DFT results

formula & symmetry & system & method & remark & orientationally averaged effective hole mass (harmonic average) [mₑ] \\
\hline
Sn$_{2}$ZnO$_{3}$ & No. 11 & - & vdW-DF3-opt1 & - & 0.842 \\
KAlO2 & Pbca & +1.6% biaxial strain in the (001) plane & r²SCAN+rVV10 & doubtful & 4.583 \\
PtS & No. 84 & +0.75% shear, axes [100] and [001] & GFN1-xTB (tight binding) & doubtful & 0.744 \\
SiH$_{8}$ & No. 119 & 1 GPa & MS1 & - & 2.657 \\